Simulation summary

* Ge2V2Te5 (P-3m1), P-3m1 order with 29% unlike pairs: vdW-DF-C09 net spin moment 0.5 μB/atom
* Co2 Fe2 Ni1 (I4mm, #107): DFT (PBEsol) net spin moment 1.8 μB/atom
* Cr1 Hf1 N3 Ti1 (I4mm, #107), [110], [001] shear strain component = +6.75%: DFT (PBE) net spin moment 0.3 μB/atom
* Mn1 P1 S3 (C2/m, #12), +2.4% biaxial (001) strain at constant perpendicular cell length: optB88-vdW net spin moment 0.0 μB/atom
* O7 P2 V2 (P2₁/c, #14): PBE+U net spin moment 0.0 μB/atom
* Fe1 Mn2 Ni3 (Pmmm, #47): RPBE net spin moment 2.0 μB/atom
* Ca2NiReO6 (I4/m): PBE+U net spin moment 0.3 μB/atom
* Cr2 F8 Li1 Na1 (Immm, #71), ε_biax = +1.6% in the (100) plane: DFT (PBEsol) net spin moment 0.5 μB/atom
* Co1 Cu3 (P6₃/mmc, #194): SCAN net spin moment 0.4 μB/atom
* Bi2 Ca1 Co1 Fe1 (I4̄m2, #119): DFT (PBEsol) net spin moment 0.9 μB/atom
* VSe2 (P-3m1): DFT-LDA (remark: doubtful) net spin moment 0.0 μB/atom
* Fe2 Ni1 (P3̄m1, #164), -3.6% biaxial (0001) strain at constant perpendicular cell length: DFT (PBE) net spin moment 1.8 μB/atom